Calculations on a (100) film of TiSi (about 10 Å thick, with V for the outermost Si) with DFT-PBEsol yield a work function Φ of 3.9 eV. Calculations on a ZnHg2Be(001) slab (P21, No. 4) (12.6 Å thin film) with DFT-PBEsol yield a work function Φ of 4.5 eV. Calculations on the (10-10) surface of Co2NiSi6 (P-3m1) (6.5 Å film) with DFT (LDA) yield a work function Φ of 5.1 eV. Calculations on the (110) surface of NiRhCuAl (Pmm2) (4.3 Å film) with DFT-PBE yield a work function Φ of 4.9 eV. With PW91, we obtain for the (001) surface of tetragonal WSi2 (I4/mmm) (7.8 Å film) a work function Φ of 4.6 eV. As measured, WSi2 (I4/mmm) has a work function of 4.7 eV (300 K). Calculations on a (11-20)-oriented film of nickel (Ni) (approximately 8 Å thick) with DFT-PBE yield a work function Φ of 4.4 eV. Calculations on the (110) surface of NbRu2Al (Fm-3m) (8.6 Å film) with DFT (LDA) yield a work function Φ of 4.7 eV. With r²SCAN+rVV10, we obtain for a 2D slab of Mn2SbPSe6 (R3, No. 146) (1L) (remark: doubtful) a work function Φ of 4.9 eV. With DFT-PBEsol, we obtain for the (0001) surface of MoPb2 (P6222) (12.6 Å film) a work function Φ of 4.2 eV. With DFT-PBE, we obtain for an Al12Mo(001) slab (Im-3, No. 204) (11.3 Å thin film) a work function Φ of 4.1 eV. With DFT-PBEsol, we obtain for an ordered PdSi0.5Ge0.5(010) slab (Pmc21, No. 26) (6.2 Å thin film) a work function Φ of 4.4 eV. Calculations on an epsilon-SnAg3(100) slab (Pmmn, No. 59) (4.8 Å thin film) with r²SCAN+rVV10 (remark: doubtful) yield a work function Φ of 4.5 eV. With DFT (r2SCAN), we obtain for an inverse Heusler RuMn2Si(110) slab (F-43m, No. 216) (4.0 Å thin film) a work function Φ of 4.4 eV. With DFT-PBEsol, we obtain for Ga replacing Ge (Ga_Ge) in a sheet of germanium disulfide (GeS2) (Ga doping level: 8.33%) a work function Φ of 5.6 eV. With DFT-PBEsol, we obtain for the (11-20) surface of TiSnSe (P3m1) (8.4 Å film) a work function Φ of 4.5 eV. With DFT-PBE, we obtain for an InAu2Sb(010) slab (P21/m, No. 11) (8.6 Å thin film) a work function Φ of 4.2 eV.